## orthorhombic ScZrBi2(0 1 0) surface (Pnnm)
r2SCAN results
remark: on (010), N next to Sc and Zr, H to Zr
barrier to splitting adsorbed NH3 in r2SCAN: 0.96 eV
energy of NH3's fragments side by side in r2SCAN: -1.23 eV
transition-state energy for splitting NH3 in r2SCAN: -0.22 eV

## C11b Zr2Pd(1 0 3) surface
r2SCAN results
surface energy: 1.61 J/m²

## hexagonal NiWN2 (P6_3/mmc)
r2SCAN results
volume: 9.5 Å³ per atom

## cubic Fe13Si3 (Pm-3m)
r2SCAN results
energy of the cheapest swap of two unlike atoms: -0.12 eV

## triclinic Ru11BrClO47 (P1)
optB86b-vdW results
volume: 15.9 Å³ per atom

## tetragonal Al2CO (I-42d)
r2SCAN results
bulk modulus: 167 GPa

## BeV2O6 (P43212)
r2SCAN+U results
remark: the magnetic order is undecided
net magnetic moment: 0.00 μB per atom

## cubic HgPo (F-43m)
r2SCAN+rVV10 results
computed band gap: 0.00 eV

## orthorhombic Zn2GaO2N (Cmc2_1)
r2SCAN results
depth of the self-trapped hole's level: 0.45 eV
hole self-trapping energy: 0.08 eV

## GeV2F12 (P21)
r2SCAN+U+rVV10 results
computed least direct gap: 1.60 eV

## YCuO3 (Pbcm), no spin
r2SCAN results
formation energy: -2.30 eV per atom

## cubic In2Cr3O12(1 0 0) surface (Ia-3d), non-spin-polarized
r2SCAN results
surface energy: 0.57 J/m²